{"compound": "transition state of the gas-phase ligand exchange Ta((CH3)3CN)(N(CH3)2)3 + SiH2I2 → Ta((CH3)3CN)(N(CH3)2)2I + SiH2IN(CH3)2", "system": "singlet path, step 2 of 2", "method": "ωB97X-D3(BJ)", "modulus of the imaginary frequency ω‡ [cm⁻¹]": 83, "net charge of the first reactant fragment from Hirshfeld population analysis [e]": 0.13}
{"compound": "2H-MoS₂ (P63/mmc) substitutionally doped with nitrogen to 5.8×10²⁰ cm⁻³ (1.56% of the sulfur sites)", "system": "bulk layered crystal, periodic array of neutral dopants, at the undoped r2SCAN+rVV10 lattice, no spin-orbit coupling", "method": "LAK on r2SCAN+rVV10 geometries", "remark": "the same calculation in HSE06 missed its lab check", "optical mass m_opt of the pristine host in the rigid-band approximation (RBA) at equivalent hole doping [m_0]": 0.836, "unscreened free-carrier plasma energy from rigid emptying of the undoped host's valence bands to the same hole concentration [eV]": 0.975}
{"compound": "short-circuited Ag(001)/PbZr₀.₅Ti₀.₅O₃(001)/Ag(001) capacitor with a tetragonal P4mm film", "system": "16 cation planes thick, ending in (Zr,Ti)O2 below and PbO above, ordered alloy, fcc Ag strained to fit the film, single domain, polarized away from the top interface", "method": "LDA on r2SCAN+rVV10 geometries", "remark": "the same calculation in HSE06 missed its lab check; an interface reacted; a band edge may be pinned at the Fermi level", "Φn (P pointing away from the interface) [eV]": 1.34, "electron Schottky barrier height with polarization pointing toward the interface [eV]": 0.13, "hole SBH at the interface on the tail side of the polarization vector [eV]": 1.01, "hole injection barrier at the electrode to which the polarization points [eV]": 2.22}
{"compound": "HfZrO₄", "space_group": "#7", "system": "Ag_Hf defect, polar orthorhombic phase, Hf and Zr in alternate (001) planes, charge -2, spin 1/2, about C1 symmetry, nucleus: O with 2 Zr at 2.11 to 2.29 Å and 2 Hf at 2.15 to 2.24 Å, 4.5 Å from the atom with the most spin", "method": "DD-PBE0 on HSE06 geometries", "¹⁷O isotropic hyperfine coupling constant [MHz]": -3.71, "¹⁷O anisotropic hfi parameter (A∥ − a)/2 [MHz]": -1.92, "¹⁷O CQ [MHz]": -1.52, "Voronoi spin population of the atom [electrons]": 0.011}
{"compound": "reaction Sc(acac)2* → Sc(CH3C(O)CHC(CH2)O)(acac)* + H* on Sc/Si-terminated ScSi(010) (axes c < a < b)", "system": "acac: acetylacetonate", "method": "r2SCAN+rVV10//rev-vdW-DF2", "remark": "this method puts whole depositions too far uphill", "energy of reaction with all species adsorbed separately [eV]": -0.47}
{"compound": "Ir(CH₂CH)(acac) on Ir(100)", "system": "acac: acetylacetonate", "method": "r2SCAN+rVV10//rev-vdW-DF2", "remark": "the same calculation in rev-vdW-DF2 missed its lab check", "ΔE_form (ref. Ir(s), CH₄(g), H₂O(g), H₂(g)) [eV]": 5.85}
{"compound": "rhombohedral LaAlO₃", "system": "Ge hopping between interstitial positions, path: the lowest for long-range travel along one line, charge +4", "method": "DFT (PBEsol)", "remark": "rough, as the host's stress is far from linear; a rival form or path lies close; not checked against measurements", "migration volume ΔVm = ∂Em/∂P [Å3]": 3.9, "rate of change of the diffusion barrier with equibiaxial tensile strain in the (001) plane [meV/%]": -65, "min. dE_m/dε over orientations (uniaxial stress ∥ [100], tensile ε > 0) [meV/%]": -128, "(∂Em/∂ε)_max over orientations, uniaxial stress along [100], tension positive [meV/%]": 149}
{"compound": "rutile TiO₂", "system": "Cu_Ti defect, net spin 5 μB at charge +2 and 4 μB at charge +1, in a metastable form at charge +1", "method": "HISS + one-dimensional multiphonon theory with HSE06 coupling", "remark": "the same atoms are lower as another defect; depends on the cell's size; the host also self-traps holes; from an extrapolated curve; such values missed their lab check badly, and real capture can be far faster", "direct non-radiative multiphonon capture cross-section for holes at 300 K, defect initially in charge state +1 [cm²]": 6.2e-15}
{"compound": "monoclinic ZrO₂ (P21/c) with Al at 12.5% of the cation sites filling adjacent cation planes successively, the planes normal to the polar phase's a axis, and vacancies on 3.12% of the O sites compensating the dopant charge", "system": "stress-free, Zr28Al4O62 cell", "method": "r2SCAN+rVV10", "remark": "not checked against measurements; the polar phase is strongly distorted", "total energy relative to the ferroelectric orthorhombic phase (Pca21) [meV per formula unit]": -46.2}
{"compound": "amorphous In-Ga-Zn oxide (In:Ga:Zn = 2:1:3)", "system": "O atom (neighbours Zn at 1.87 Å (which has 3 O), Zn at 1.98 Å (4 O), Zn at 2.04 Å (4 O), Zn at 2.07 Å (5 O); 2.93 Å from the defect) at an O vacancy (charge +2; the missing O was bonded to 2 Ga and 1 Zn; nearest metals Ga at 1.4 Å, Zn at 2.2 Å, Ga at 2.5 Å, Zn at 2.7 Å and Zn at 2.8 Å)", "method": "HSE06 on r2SCAN geometries", "remark": "such values missed their lab check; a learned potential made the glass; includes a lasting rearrangement of the glass", "¹⁷O quadrupole coupling C_Q (eQV_zz/h) [MHz]": 1.29, "EFG tensor asymmetry": 0.58}
{"compound": "Rh(111) (clean surface)", "system": "ordered monolayer of the phosphonic acid C8H19O3P (R-PO(OH)2 → RPO3H* + ½ H2, R = octyl), 4.02 molecules per nm², 1 per cell", "method": "optB88-vdW on rev-vdW-DF2 geometries", "remark": "this kind of calculation missed its lab check; such changes were mostly too negative; noisy by about 0.05 eV", "coating-induced work function change [eV]": -1.60}
{"compound": "BN", "system": "B PKA, hexagonal BN structure, bonded to 3 N, 192-atom cell at 0 K, at r2SCAN+rVV10's lattice, kicked along [-0.46 -0.54 1 -0.4], 46° from pointing at a bonded neighbour, on a line that passes 1.0 Å from the N atom 1.0 Å ahead, one trajectory after a recoil of 24.8 eV", "method": "RPBE on r2SCAN geometries", "remark": "not checked against measurements", "E_stored (relaxed defect configuration) [eV]": 12.44}
{"compound": "bare Co(0001)", "system": "ordered monolayer of the carboxylic acid C12H25NO2 (R-COOH → RCOO* + ½ H2, R = 11-aminoundecyl), 4.76 molecules per nm², 1 per cell", "method": "optB88-vdW on rev-vdW-DF2 geometries", "remark": "this kind of calculation missed its lab check; such changes were mostly too negative; noisy by about 0.05 eV", "coating-induced work function change [eV]": -2.43}
{"compound": "amorphous mixed oxide of indium, gallium and zinc in the atomic proportions 1:3:6", "system": "Ga atom (with a share of the trapped electrons; neighbours O at 1.86, 1.87 and 1.87 Å; nearest metal Zn at 2.61 Å; 1.63 Å from the defect) at an O vacancy (charge 0; the missing O was bonded to 1 Ga and 3 Zn; nearest metals Ga at 1.6 Å, Zn at 1.7 Å, Zn at 1.8 Å, Zn at 2.7 Å and Zn at 3.0 Å)", "method": "DFT (r2SCAN)", "remark": "not checked against measurements; a learned potential made the glass; with the core hole its sign may differ", "Ga 1s binding energy shift without final-state effects, relative to the Ga average in the defect-free film [eV]": -0.08, "change in the atom's initial-state Ga 1s binding energy on introducing the defect [eV]": 0.12}
{"compound": "a CuInP2S6-type monolayer of AgBiP2S6", "system": "relaxed from a polar start, dipole pointing up", "method": "DFT (PBEsol)", "remark": "not checked against measurements", "in-plane lattice constant [Å]": 6.313, "height difference h between the uppermost and lowermost atomic planes [Å]": 3.40, "OOP 2D polarization (positive when pointing up) [pC/m]": 0.900, "step in the planar-averaged electrostatic potential, upper vacuum minus lower [V]": 0.101}
{"compound": "hydroxylated monoclinic HfO2(-111), with 2.3 terminal OH and 2.3 bridging OH per nm², after 4.6 exchanges per nm² of OH for F", "system": "one impact of a neutral 25 eV Ar atom, incident along the normal, on a line that passes 1.81 Å from O 0.2 Å below the top and 0.91 Å from O 1.0 Å below the top, slab at 0 K", "method": "PBEsol on r2SCAN geometries", "remark": "not checked against measurements; one trajectory, not a mean; too near zero to tell its sign", "post-impact energy of the relaxed slab and all species leaving it, kinetic energy excluded, with respect to the original slab and the isolated projectile [eV]": 0.00}
{"compound": "fluorinated m-ZrO₂(1̄11) with 18.0 F/nm²", "system": "ligand transfer F* + AlCl2(CH3) → Cl* + AlFCl(CH3), which hands Cl to a top Zr atom (originally bonded to 5 F and 3 O), 1.33 nm² cell", "method": "r2SCAN+rVV10", "remark": "the starting site has a lower form; the surface is metastable, as it has a lower form", "r(Cl–Zr) for the newly formed bond, product [Å]": 2.36}
{"compound": "amorphous mixed oxide of indium, gallium and zinc in the atomic proportions 1:1:4", "system": "O atom (neighbours Ga at 1.85 Å (which has 4 O), Zn at 1.91 Å (4 O), In at 2.11 Å (5 O)), defect-free, quenched sample 5, 1 eV broadening, energy scale calibrated to ZnO's measured peak", "method": "LAK with a full core hole on r2SCAN geometries", "remark": "such values missed their lab check; a learned potential made the glass", "oxygen K-edge photoabsorption onset (defined by σ reaching 0.25 Mb) [eV]": 531.80, "E_centroid (O K-edge XAS, 528–548 eV) [eV]": 538.69, "location of the 1st of 4 maxima in the O K-edge absorption cross-section [eV]": 533.9, "O K-edge absorption peak energy (2nd of 4 peaks) [eV]": 537.2, "energy of the 3rd of 4 absorption maxima at the oxygen K edge [eV]": 539.5, "O K-edge NEXAFS peak position (4th of 4) [eV]": 544.9}
{"compound": "amorphous mixed oxide of indium, gallium and zinc in the atomic proportions 1:2:1", "system": "O atom (bonded to 1 In and 3 Zn; 3.35 Å from the defect) at interstitial H (charge -1; as a hydroxyl; nearest metals Zn at 2.3 Å, Ga at 2.6 Å, In at 2.7 Å, In at 2.7 Å and In at 2.8 Å)", "method": "LAK on r2SCAN geometries", "remark": "such values missed their lab check; a learned potential made the glass; metals trap two of the electrons, and in HSE06 such forms are almost never as stable as charge +1; includes a lasting rearrangement of the glass", "¹⁷O quadrupole coupling C_Q (eQV_zz/h) [MHz]": -1.73}
{"compound": "bare α-Al2O3(1-102)", "system": "ordered monolayer of the carboxylic acid C13H26O2 (R-COOH → RCOO* + H*, R = dodecyl, H* on a surface anion), 4.11 molecules per nm², 1 per cell", "method": "optB88-vdW on rev-vdW-DF2 geometries", "remark": "this kind of calculation missed its lab check; such changes were mostly too negative", "change in work function after coating, taken as the vacuum-level step with band bending neglected [eV]": -1.42}
{"compound": "amorphous mixed oxide of indium, gallium and zinc in the atomic proportions 4:2:3", "system": "O atom (bonded to 2 In and 2 Zn; 2.64 Å from the defect) at an O vacancy (charge +2; the missing O was bonded to 2 In, 1 Ga and 1 Zn; nearest metals In at 2.1 Å, Zn at 2.3 Å, Ga at 2.5 Å, In at 2.7 Å and In at 3.4 Å)", "method": "LAK on r2SCAN geometries", "remark": "such values missed their lab check; a learned potential made the glass", "¹⁷O quadrupole coupling C_Q (eQV_zz/h) [MHz]": 3.08}
{"compound": "AlMe2(OiPr) adsorbed on Ge(100)-(2×1), with one Cl on each dimer atom", "system": "coverage 0.78 per nm², reacted: AlC5H13OCl (with Cl from the surface, on Ge)", "method": "HSE06-D3//r2SCAN+rVV10", "remark": "not checked against measurements; counts from the monomer, though the vapour can be largely dimers; other products may be lower", "reactive adsorption energy relative to the gas-phase molecule (negative = exothermic) [eV]": -1.04}
{"compound": "H-covered InN(000-1)", "system": "reaction CH3(g) + H* → CH4(g) (abstraction by a radical) at a surface N atom, H on three top atoms in four, 1.30 nm² cell", "method": "r2SCAN+rVV10", "transition-state interatomic distance of the C–H bond made in the reaction [Å]": 1.31, "transition-state interatomic distance of the N–H bond broken in the reaction [Å]": 1.28, "minimum possible magnitude of the imaginary frequency at the saddle point [cm⁻¹]": 1448}
{"compound": "SiCl4 adsorbed on Si-terminated CoSi2(111) precovered with 3.4 (EtCp) per nm²", "system": "1.49 nm² cell", "method": "rev-vdW-DF2", "remark": "this method missed its lab check on clean surfaces; the layer has a lower arrangement that the search missed; the clean surface's cell may differ in width", "ΔΔE_ads vs. clean surface (positive = weaker binding) [eV]": 0.03}
{"compound": "Ge dangling bond (backed by three O) with added Cl near the interface of nitrided GeO2 on Ge(001)", "system": "5.1 Å into the amorphous GeO2 from interface 1", "method": "hybrid DFT (HSE06)", "remark": "one site in one model; shallow levels aren't counted; a lower structure may be missing", "stable charge state throughout the Ge band gap [e]": 0.00}
{"compound": "bare Mo(110)", "system": "band of the up-and-down vibration of H bonded to three Mo (mixed with the in-plane vibration of H bonded to three Mo; the lower in wavenumber of 2 such; one mode per cell) at the reacting site before the step SiH2* → SiH* + H* (earlier: SiH4 dissociates at its bond to H, then the fragment gives H to the face), 1.1 nm² cell", "method": "DFT (PBEsol)", "remark": "such values missed their lab check in r2SCAN+rVV10", "harmonic vibrational frequency [cm⁻¹]": 1126}
{"compound": "an extra F atom in amorphous Ta50C25N25", "system": "in one cell, at the highest saddle of the easiest endless path, with nearby atoms Ta 2.10, Ta 2.19, Ta 2.24, C 2.36, Ta 2.40, Ta 2.57 Å away, without zero-point energy", "method": "DFT (r2SCAN)", "remark": "not checked against measurements; the glass itself settled at a site, which makes this unsure; a most stable site has a host atom moved to another place, and a lower one may have been missed; for H in metallic glasses such barriers are mostly above the measured ones; a learned potential made the glass", "diffusivity activation energy (Ea) [eV]": 2.60}
{"compound": "the aqueous cleavage of the Si-O bond of Si(CH2CH2CF3)(OH)2-OSiH3 (a cluster model of a low-k film or a silane's monolayer) by water (helped by H3PO4)", "system": "3 further explicit waters, etchant at 1 mol/L, associative path", "method": "ωB97M-V/SMD//B3LYP-D4", "remark": "this method missed its lab check", "gas-phase electronic energy term in the Gibbs free energy barrier ΔG‡ at 25 °C [kJ mol⁻¹]": -38.1, "implicit-solvent correction to the activation free energy at 25 °C [kJ mol⁻¹]": 58.6, "contribution of the zero-point energy change to the free energy of activation at 25 °C [kJ mol⁻¹]": 8.7, "thermal correction to ΔH‡ at 25 °C (ZPE not included) [kJ mol⁻¹]": -8.4, "entropic barrier −TΔS‡ at 25 °C [kJ mol⁻¹]": 78.3}
{"compound": "uncoated AlN(101̄0) substrate", "system": "ordered monolayer of the phosphonic acid C6H2F5O3P (R-PO(OH)2 → RPO3H* + H*, R = pentafluorophenyl, H* on a surface anion), 3.24 molecules per nm², 2 per cell", "method": "optB88-vdW on rev-vdW-DF2 geometries", "remark": "this kind of calculation missed its lab check; such changes were mostly too negative; protons moved, so the layer isn't quite the equation's product", "change in work function after coating, taken as the vacuum-level step with band bending neglected [eV]": 2.32}
{"compound": "TaB₂", "space_group": "#191", "system": "In diffusing by the vacancy mechanism, on Ta's site, paired with a vacancy of Ta", "method": "DFT (r2SCAN)", "remark": "not checked against measurements; the ideal crystal is unstable in this method; activation energies built on it missed their lab check", "migration barrier within the (001) plane [eV]": 5.75, "upper bound on the barrier to 3D long-range migration, Em [eV]": 8.04, "peak energy of the highest impurity–vacancy exchange step, measured from the most strongly bound impurity–vacancy pair [eV]": 0.81}
{"compound": "bare (110)-oriented W", "system": "band of the C-O stretch of O bonded to C and two W (the higher in wavenumber of 2 such; one mode per cell) at the reacting site after the step Mo(CO)6 → Mo(CO)5* + CO*, 1.1 nm² cell", "method": "r2SCAN+rVV10", "remark": "not checked against measurements; the product may have lower forms", "infrared band strength per cell for out-of-plane polarisation [km/mol]": 7.8}
{"compound": "*Hf(NH₃)Br₃ → *Hf(NH₃)Br₂ + *Br on the Hf/N-terminated HfN(100) facet", "method": "rev-vdW-DF2", "Hf-Br bond length in the transition state (breaking bond) [Å]": 3.45, "transition-state imaginary-mode wavenumber with immobile slab atoms, sign dropped [cm⁻¹]": 41, "net Bader charge on the adsorbate in the activated complex [e]": -0.80, "zero-point energy correction to the forward activation energy [eV]": 0.00}